Calculated properties

## ZrTiTe4 (P2/m)
r2SCAN+D3(BJ) results
distance from zirconium to the closest atom in its first coordination shell: 2.872 angstrom
d_max from Zr to its first coordination shell: 2.881 angstrom